At the HSE06 hybrid DFT level, NbO2 in P21/c shows a calculated band gap of 0.5 eV. Experimentally, NbO2 (I41/a) has a band gap of 0.88 eV.
At the GW (G0W0@r²SCAN) level, wurtz-stannite Cu2S4SiZn shows a calculated band gap of 2.8 eV. Measurements on Cu2S4SiZn (Pmn21) find a band gap of 3.25 eV (orthorhombic, wurtzite-derived).